Simulation summary

titanium carbosilicide (Ti3SiC2) (space group P63/mmc, no. 194), niobium dopant on a silicon site / r2SCAN meta-GGA / Bader charge on Nb: -0.09 e / Nb magnetic moment: 0.08 Bohr magnetons / trace of the relaxation volume tensor: 5.5 Å^3 / shortest Nb-Ti interatomic distance: 2.75 Å / shortest Nb-Si interatomic distance: 2.91 Å